DFT results

Calculations on F on O's site in α-Al2O3 (space group R-3c) (charge +1, no free-carrier scattering, 1e20 defects/cm³) with HSE06 (partly with r2SCAN force constants) + T-matrix and Boltzmann transport (remark: the same calculation in r2SCAN missed its lab check on dopants that give free carriers; the defect's scattering is probably a little low) yield an avg. phonon-defect relaxation rate 1/τ_def (f = 2 THz) of 0.16 ns⁻¹, an avg. phonon-defect relaxation rate 1/τ_def (f = 3 THz) of 0.87 ns⁻¹, an avg. phonon-defect relaxation rate 1/τ_def (f = 4 THz) of 3.0 ns⁻¹, an avg. phonon-defect relaxation rate 1/τ_def (f = 6 THz) of 22 ns⁻¹, an avg. phonon-defect relaxation rate 1/τ_def (f = 8 THz) of 49 ns⁻¹ and an avg. phonon-defect relaxation rate 1/τ_def (f = 12 THz) of 79 ns⁻¹.